gaseous TaMeCl⁻, triplet, anion of: chloro(methyl)tantalum / r2SCAN-D4//ωB97X-D3(BJ) (remark: the singlet is spin-contaminated, so the true gap is probably about twice this; a ground state's spin is unsure) / E(singlet) − E(triplet) -0.05 eV
gaseous Ge(OH)⁻, triplet, anion of: hydroxogermanium / PBE0-D3(BJ)//ωB97X-D3(BJ) (remark: the singlet is spin-contaminated, so the true gap is probably about twice this) / E(singlet) − E(triplet) 0.20 eV
gaseous MoCpH, name: (cyclopentadienyl)hydridomolybdenum / r2SCAN-D4//ωB97X-D3(BJ) (remark: the singlet is spin-contaminated, so the true gap is probably about twice this; a ground state's spin is unsure) / E(singlet) − E(triplet) 0.26 eV
gaseous Ir(acac)2⁺, triplet, cation of: bis(acetylacetonato)iridium / ωB97M-V//ωB97X-D3(BJ) (remark: the singlet is spin-contaminated, so the true gap is probably about twice this) / E(singlet) − E(triplet) 0.19 eV
gaseous Ru(PF3)2, name: bis(trifluorophosphine)ruthenium / r2SCAN-D4//ωB97X-D3(BJ) (remark: a ground state's spin is unsure) / E(singlet) − E(triplet) -0.03 eV
gaseous VBr3, name: vanadium tribromide / B2GP-PLYP-D3(BJ)//ωB97X-D3(BJ) (remark: the singlet is spin-contaminated, so the true gap is probably about twice this; an electronic state is unsure) / E(singlet) − E(triplet) 0.32 eV
gaseous Ni(OAc)⁺, triplet, cation of: (acetato)nickel / r2SCAN-D4//ωB97X-D3(BJ) (remark: the singlet is spin-contaminated, so the true gap may differ much) / E(singlet) − E(triplet) 0.22 eV
gaseous Ru(NMe2)2, name: bis(dimethylamido)ruthenium / r2SCAN-D4//ωB97X-D3(BJ) (remark: the singlet is spin-contaminated, so the true gap is probably about twice this) / E(singlet) − E(triplet) 0.25 eV
gaseous MoO(NMe2)⁻, triplet, anion of: (dimethylamido)oxomolybdenum / r2SCAN-D4//ωB97X-D3(BJ) (remark: the singlet is spin-contaminated, so the true gap is probably about twice this) / E(singlet) − E(triplet) 0.13 eV
gaseous MoOF2, name: difluorooxomolybdenum / ωB97M-V//ωB97X-D3(BJ) (remark: the singlet is spin-contaminated, so the true gap is probably about twice this) / E(singlet) − E(triplet) 0.26 eV
gaseous RuI2(CO), name: carbonyldiiodoruthenium / PBE0-D3(BJ)//ωB97X-D3(BJ) (remark: the singlet is spin-contaminated, so the true gap may differ much) / E(singlet) − E(triplet) 0.24 eV
gaseous NiS, name: nickel monosulfide / B2GP-PLYP-D3(BJ)//ωB97X-D3(BJ) (remark: the singlet is spin-contaminated, so the true gap is probably about twice this) / E(singlet) − E(triplet) 0.18 eV
gaseous TiCp⁻, triplet, anion of: (cyclopentadienyl)titanium / PBE0-D3(BJ)//ωB97X-D3(BJ) (remark: the singlet is spin-contaminated, so the true gap is probably about twice this; a ground state's spin is unsure) / E(singlet) − E(triplet) 0.33 eV
gaseous WH2Cl⁺, triplet, cation of: chlorodihydridotungsten / r2SCAN-D4//ωB97X-D3(BJ) (remark: the singlet is spin-contaminated, so the true gap is probably about twice this) / E(singlet) − E(triplet) 0.26 eV
gaseous Mo(NtBu)Br2, name: dibromo(tert-butylimido)molybdenum / r2SCAN-D4//ωB97X-D3(BJ) (remark: the singlet is spin-contaminated, so the true gap is probably about twice this) / E(singlet) − E(triplet) 0.19 eV
gaseous PtOBr2, name: dibromooxoplatinum / ωB97M-V//ωB97X-D3(BJ) (remark: the singlet is spin-contaminated, so the true gap may differ much; a ground state's spin is unsure) / E(singlet) − E(triplet) 0.09 eV
gaseous MoCl4(OEt)⁻, triplet, anion of: tetrachloro(ethoxo)molybdenum / ωB97M-V//ωB97X-D3(BJ) (remark: the singlet is spin-contaminated, so the true gap is probably about twice this) / E(singlet) − E(triplet) 0.34 eV
gaseous TeMe⁺, triplet, cation of: methyltellurium / r2SCAN-D4//ωB97X-D3(BJ) (remark: the singlet is spin-contaminated, so the true gap is probably about twice this) / E(singlet) − E(triplet) 0.35 eV
gaseous Mo(NtBu)2H⁻, triplet, anion of: bis(tert-butylimido)hydridomolybdenum / r2SCAN-D4//ωB97X-D3(BJ) (remark: the singlet is spin-contaminated, so the true gap may differ much; a ground state's spin is unsure) / E(singlet) − E(triplet) 0.09 eV
gaseous Ti(NEtMe)⁺, triplet, rearranged, cation of: (ethylmethylamido)titanium / ωB97M-V//ωB97X-D3(BJ) (remark: the singlet is spin-contaminated, so the true gap is probably about twice this) / E(singlet) − E(triplet) 0.38 eV
gaseous Bi(NH2), name: amidobismuth / r2SCAN-D4//ωB97X-D3(BJ) (remark: the singlet is spin-contaminated, so the true gap is probably about twice this) / E(singlet) − E(triplet) 0.26 eV
gaseous V(NH2)3, name: triamidovanadium / PBE0-D3(BJ)//ωB97X-D3(BJ) (remark: the singlet is spin-contaminated, so the true gap is probably about twice this) / E(singlet) − E(triplet) 0.42 eV
gaseous MoOCl(OMe), name: chloro(methoxo)oxomolybdenum / ωB97M-V//ωB97X-D3(BJ) (remark: the singlet is spin-contaminated, so the true gap may differ much) / E(singlet) − E(triplet) 0.19 eV
gaseous MoCl2(OH)⁺, triplet, cation of: dichloro(hydroxo)molybdenum / PBE0-D3(BJ)//ωB97X-D3(BJ) (remark: the singlet is spin-contaminated, so the true gap is probably about twice this) / E(singlet) − E(triplet) 0.29 eV